Within DFT (r2SCAN), Hf4Fe4Ir2Rh2AlIn3 [Fmm2] is found to have a formation energy of -0.45 eV per atom.

Sr4PdAu3 [Pmm2] was studied in hybrid DFT (HSE06) (remark: doubtful: it includes the strain energy of another functional's geometry), where its formation energy equals -0.72 eV per atom.

Within DFT (r2SCAN), Ga2Cr2Lu [I4/mmm] (remark: doubtful: it includes the strain energy of another functional's geometry) is found to have a formation energy of -0.25 eV per atom.

Within r²SCAN+rVV10, BaB2O3F2 [P31m] is found to have a formation energy of -3.27 eV per atom.

Li3SbS4 [I4/mmm] was studied in SevenNet-l3i5 (machine-learned potential), where its formation energy equals -0.75 eV per atom.

NiSeTe [P213] was studied in DFT (r2SCAN), where its formation energy equals -0.21 eV per atom.

ReW8 [I4/mmm] was studied in PET-OMat-S (machine-learned potential), where its formation energy equals 0.02 eV per atom.

TiLa3O [Pm-3m] was studied in DFT (PBEsol), where its formation energy equals -1.00 eV per atom.